Calculated properties

Formula	Space group	System	Method	Remark	Result
(110)-oriented ordered Sc$_{0.5}$Al$_{0.5}$N surface	No. 123	4.3 Å thick film	rev-vdW-DF2	-	VBM depth below vacuum 3.8 eV
(010)-oriented PbSnS$_{2}$ surface	No. 38	10.3 Å thick film	PBEsol	-	CBM depth below vacuum 4.0 eV
(010)-oriented In$_{3}$AsSb$_{2}$ surface	No. 44	13.5 Å thick film	r2SCAN	-	calculated E$_{g}$^dir 0.584 eV
ordered Ga$_{0.5}$Al$_{0.5}$N	No. 156	-	LDA	-	calculated largest E$_{g}$ near the Fermi energy 2.588 eV; calculated gap between the highest occupied and lowest unoccupied levels 2.588 eV
MnCu$_{5}$	No. 10	-	SevenNet-0 (machine-learned potential)	without LO-TO splitting	highest optical phonon frequency at Γ 259 1/cm
AsSbSTe$_{2}$	-	neutral vacant S site in a sheet, 35-atom simulation cell, biaxially strained in-plane by +1.5%	PBE	doubtful	VBM depth below vacuum 5.0 eV
TaNbCN	No. 160	neutral O interstitial defect, 28-atom host supercell, chemical potentials taken from the elemental phases	PBEsol	-	ΔE$_{f}$ 0.7 eV
B6N3AsP2	P31m	-	PBE	-	compression modulus 203 GPa